Simulation summary

cubic F3NiTl in Pm-3m, keeping the TlPdF3 lattice by GGA-PBEsol => bulk modulus 44 GPa